{"compound": "Sr2TiO4 (001) with a CuZn (110) overlayer", "method": "r²SCAN+rVV10 with HSE06 band edges", "n-type Schottky barrier height [eV]": 1.41}